First-principles data

formula & symmetry & case & theory & mean distance to the nearest neighbour [Å] & height between the outermost atoms [Å] & mean spacing of the layers [Å] \\
\hline
CuI & P3m1, no. 156 & two-dimensional structure, 2 layers & PBE+D3(BJ) & 2.594 & 10.97 & 7.118 \\